Pt4Ni2FeMn [I4/mmm] by PET-OMat-S (machine-learned potential) (remark: doubtful: the cell and its end members may not have kept one structure) => ΔE_mix vs. Fm-3m MnFeNi6 and Fm-3m MnFePt6 -40.29 meV/atom